DFT results

At the r2SCAN level, Au5 In1 La1 [I-4m2] shows a plasma energy in r2SCAN of 4.67 eV, a resistivity at 300 K of a square wire 8 nm wide in r2SCAN of 42.5 μΩ cm, a phonon-limited resistivity at 77 K by Ziman's formula in r2SCAN of 6.89 μΩ cm, a rise of the phonon-limited resistivity with temperature at 300 K in r2SCAN of 0.34 % per K, a Drude lifetime of the electrons at 300 K in r2SCAN of 7.3 fs and a ratio of the highest to the lowest resistivity by direction in r2SCAN of 1.17.
According to r2SCAN, Na4Ti3OsO12 [Pc] has a volume of 11 Å³ per atom.
At the r2SCAN level, TlReO4 [P21] (no spin) shows a density of 6.60 g/cm³ and a cohesive energy of 5.14 eV/atom. Experimentally, TlReO4 (phase not stated) has a density of 6.89 g/cm³.
At the PBEsol level, Al1 Ir1 Li1 Pt1 [F-43m] shows a phonon-limited resistivity at 300 K of 2 μΩ cm.
At the r²SCAN+rVV10 level, NaBeAs [P63/mmc] shows a magnetic moment of 0.0 μB per atom.
At the HSE06 level, Br1 Li10 N3 [P-6m2] shows a calculated band gap of 2.5 eV.
According to r2SCAN, As3 Cu2 P1 [P-1] has a volume of 18 Å³ per atom.
According to PBEsol, with HSE06's band energies, 4H-PbI2 [P63mc] has a momentum relaxation time of electrons of 8 fs, an electron mobility from full matrix elements, along the best axis of 46 cm²/(V s), an electrons' density-of-states mass on HSE06's bands of 0.53 mₑ, a size of the Seebeck coefficient with 10¹⁸ electrons per cm³, by that model of 410 μV/K, a weighted electron mobility, the mobility times the density-of-states mass to the power 3/2 of 14 cm²/(V s) and an electron mobility along c, where the crystal is tetragonal, trigonal or hexagonal of 14 cm²/(V s).
At the r²SCAN, averaged at 300 K level, FeGeSe2 [Pmn21] shows a mean hole mass of 0.27 mₑ.
According to r2SCAN, Li1 Pt1 Sb1 [P6$_{3}$mc] has a formation energy of -0.6 eV per atom.
At the HSE06 level, Au2 Ba5 O8 [I4/mmm] shows a calculated least direct gap of 2.85 eV and a calculated band gap with spin-orbit coupling of 2.86 eV.
According to r²SCAN+rVV10, Lu2 O2 Sb1 [I4/mmm] has a formation energy of -3.0 eV per atom.
At the r²SCAN+rVV10 level, S4 Sc1 Ta1 [P2/c] shows a formation energy of -1.5 eV per atom.
According to r2SCAN, La2C2I [C2/c] has a spin polarisation of the current, negative for the minority spin of 0.0 %, a lowest plasma frequency of any direction of 0.71 eV, a highest plasma frequency of any direction of 4.48 eV, a resistivity times mean free path of 24.4 10⁻¹⁶ Ω m², a resistivity times mean free path, along the best axis of 14.6 10⁻¹⁶ Ω m² and a resistivity times mean free path, along the worst axis of 313.4 10⁻¹⁶ Ω m².
According to HSE06, Al2 Ba2 O7 Pb2 [P-3m1] has a calculated band gap of 3.9 eV.
According to r²SCAN+rVV10, Cl2 Cs1 Cu2 I1 [P2$_{1}$/m] has a density of 4.61 g/cm³, an energy above competing phases of -5 meV/atom and a cohesive energy of 3.27 eV/atom.
At the r2SCAN level, Ba1 Br2 F2 Sn1 [P4mm] shows a volume of 24 Å³ per atom.
At the r²SCAN+rVV10 level, NaAlSiO4 [P21/c] shows a formation energy of -2.9 eV per atom. Experiment gives NaAlSiO4 (nepheline, P63) a formation enthalpy of -2092.1 kJ/mol, or -3.0976 eV/atom (298.15 K).
At the r²SCAN+rVV10 level, H6 K2 Sn1 [Fm-3m] shows a magnetic moment of 0.0 μB per atom.
At the PBEsol level, Hg1 Na1 [Cmmm] shows a density of 7.54 g/cm³ and a states at Fermi level of 0.35 per eV per atom.
According to r²SCAN, from the optical spectrum, B2 C1 Ir2 U1 [I4/mmm] (wavelength: 633, thickness: 10) has a plasma energy of the free electrons of 3.79 eV.
At the r2SCAN level, As2 Ba1 Pd2 [P4/mmm] shows a phonon-limited resistivity at 300 K along the best direction in r2SCAN of 22.57 μΩ cm, a ratio of the highest to the lowest resistivity by direction in r2SCAN of 2.19, a phonon-limited resistivity at 77 K by Ziman's formula in r2SCAN of 5.60 μΩ cm, a rise of the phonon-limited resistivity with temperature at 300 K in r2SCAN of 0.35 % per K, a Drude lifetime of the electrons at 300 K in r2SCAN of 9.9 fs and a plasma energy in r2SCAN of 4.24 eV.
According to r²SCAN+rVV10, F6 Pb1 Ra2 [I4/mmm] has a density of 7.19 g/cm³, an energy above competing phases of 21 meV/atom and a cohesive energy of 4.89 eV/atom.
At the GW (G0W0@r²SCAN) level, orthorhombic BeSiN2 [Pna21] shows a calculated band gap of 7.4 eV.
According to PBEsol, Al16 Li6 Pt7 [Fm-3m] (wavelength: 633, thickness: 10) has a yellowness b* of 4, a chroma C* of 5, a share of sunlight that a flat surface absorbs of 45 %, a transmittance of daylight through a film 10 nm thick of 37 %, a width of the hyperbolic range of photon energy of 0.00 eV and a contrast of the reflectance between polarisations at 633 nm of 0 points.
According to r2SCAN, Ba9 Cu2 Ni1 Si15 [P-62m] has a volume of 25 Å³ per atom.
At the r2SCAN level, Ge3 Pa4 [I-43d] shows a magnetic moment of 0.5 μB per atom.